DFT results

[r2SCAN+rVV10] Ba7Bi3(001) surface [I4/mmm]: surface energy γ = 0.3 J/m2